freestanding (001)-oriented Hf0.5Zr0.5O2 thin film 6 cation layers thick, cut from the ferroelectric orthorhombic Pca2_1 phase, polar axis c, Hf and Zr in alternate planes, 1×2 cell, with 2 × (OH⁻ added on the positive face and H⁺ added on the negative face), doped with 1 Ta for Hf and 1 N for O per 53 Å² cell, dopants in the outermost cation layer at the polarization's positive face; r2SCAN on r2SCAN+rVV10 geometries (remark: the same calculation in r2SCAN+rVV10 missed its lab check; includes a lasting rearrangement of the host); segregation energy from the film's middle (negative if favorable) -1.452 eV per Ta